ordered Hf0.5Ti0.5W0.5Mo0.5Si2 (space group #25), (1,1) superlattice by PBEsol -> average distance from Hf to its 12 nearest neighbors 2.825 angstrom